DFT results

uncovered (111) face of iridium, N atom (in FN; bonded to F, and to Ir of the surface) of reacted NF3 (split into FN (on Ir) and 2 × F (on Ir)), adsorbed at a surface density of 0.98 × 10¹⁴ per cm² by RPBE ΔSCF on r2SCAN+rVV10 geometries (remark: not checked against measurements; other products may be lower) -> EB(N 1s) + Φ(adsorbate-free surface) − EB(N 1s of N bonded to 3 F in gas-phase NF₃) -10.35 eV
α-cristobalite SiO₂(101) surface with a coverage of 4.9 F/nm², etch step (*O)3SiF + HF(g) + H2O(g) → (*O)2SiF2 + *OH + H2O(g) (HF breaking the Si-O back bond, with H2O as the proton's relay), computational cell spanning 1.63 nm² in the surface plane by transition-state theory on rev-vdW-DF2//r2SCAN+rVV10 (remark: r2SCAN+rVV10 missed its lab check on barriers; a lower path may exist) -> log₁₀[k(25 °C)/s⁻¹] for reaction from the adsorbed complex -3.9, log₁₀[k(250 °C)/s⁻¹] for reaction from the adsorbed complex 2.4, log₁₀[k(600 °C)/s⁻¹] for reaction from the adsorbed complex 5.7
bare TiN(100), reaction HfCp2Cl2 → Hf(C5H5)2Cl* + Cl* (HfCp2Cl2 = dichlorobis(cyclopentadienyl)hafnium), 1.16 nm² cell, gas at 10 Pa by transition-state theory on rev-vdW-DF2//r2SCAN+rVV10 (remark: this method missed its lab check on sticking probabilities; the product can fall back, so it assumes a further step that takes 1 s) -> log10 of the site-normalized net reaction rate in s⁻¹ at 150 °C, with competing channels neglected -6.0, log10 of the site-normalized net reaction rate in s⁻¹ at 250 °C, with competing channels neglected -7.5, log10 of the site-normalized net reaction rate in s⁻¹ at 350 °C, with competing channels neglected -8.5, log10 of the site-normalized net reaction rate in s⁻¹ at 450 °C, with competing channels neglected -9.1
amorphous Al₂O₃ with a surface OH density of 7.2 nm⁻², N atom (in C6H19AlN3; bonded to 2 C and Al; accepting an H bond from O) of reacted Al(NMe2)3 (turned into C6H19AlN3 (with H from the slab, on Al and O)), adsorbed at a surface density of 0.90 × 10¹⁴ per cm² by r2SCAN on r2SCAN+rVV10 geometries (remark: one small patch, and a learned potential made the glass; the surface is metastable, as it has a lower form; other products may be lower) -> ground-state partial charge on N from Bader analysis -1.48 e, atoms-in-molecules (AIM) charge on N with the core vacancy present and its charge counted -1.30 e, adsorbate's uptake of Bader electrons in response to core ionisation (overstates the charge transfer) 0.12
amorphous form of InGaZnO₄, H atom (neighbours In at 1.73 Å (which has 4 O), Ga at 1.89 Å (4 O); nearest O at 2.35 and 2.48 Å) at interstitial H (charge -1; as H on metal; nearest metals In at 1.7 Å, Ga at 1.9 Å, Ga at 2.9 Å, In at 3.4 Å and In at 3.5 Å) by LAK on r2SCAN geometries (remark: such values missed their lab check, which had only other elements; a learned potential made the glass; usually not the lowest form at this charge) -> quadrupolar coupling C_Q(²H) 0.096 MHz, electric-field-gradient (EFG) asymmetry η 0.05
Si (space group Fd-3m), recoiling Si atom, bonded to 4 Si, 144-atom cell at 0 K, kicked along [-1 0.03 0.54], 40° from pointing at a bonded neighbour, on a line that passes 1.1 Å from the Si atom 3.7 Å ahead by r2SCAN molecular dynamics (remark: not checked against measurements; the damage lies in a narrow window, as a stronger kick left none; may be too low, as the damage wasn't relaxed; from the kinematics of one head-on collision with a free atom) -> lowest Xe ion impact energy that can deliver the threshold recoil for any residual damage 40.8 eV, minimum electron kinetic energy to reach the recoil threshold for any residual lattice damage 245 keV
gas-phase reaction C6H5NH2 + Si(OH)3(Si(OH)3) → SiH(OH)3 + Si(OH)3(NHC6H5), second reactant: a molecular model of an oxygen vacancy, which is an Si-Si bond; surface modeled: silica by ωB97M-V//ωB97X-D3(BJ) -> Eckart tunneling coefficient of the highest-lying transition state at 100 °C 1, Eckart tunneling coefficient of the highest-lying transition state at 200 °C 1, Eckart tunneling coefficient of the highest-lying transition state at 300 °C 1, Eckart tunneling coefficient of the highest-lying transition state at 400 °C 1
CaHfO₃ perovskite, coherent (110) layer, biaxial misfit strain um = +2%, Pnma phase by HSE06 on r2SCAN+rVV10 geometries (remark: not checked against measurements) -> calculated E_gap 6.2 eV